First-principles data

r2SCAN-D4//ωB97X-D3(BJ) gives vapor-phase AuCl(C2H4) splitting into neutral AuCl and C2H4 fragments (remark: not checked against measurements) a bond cleavage energy at 0 K of 2.34 eV.